formula & symmetry & method & phonon-limited resistivity at 300 K along the most conductive direction (r2SCAN, with any spin-orbit correction) [μΩ·cm] \\
\hline
orthorhombic Ba$_3$Pd$_4$As$_4$ & Pmmm, No. 47 & r2SCAN & 34.83 \\
rhombohedral MoB$_3$ & R$\bar{3}$m, No. 166 & r2SCAN & 19.31 \\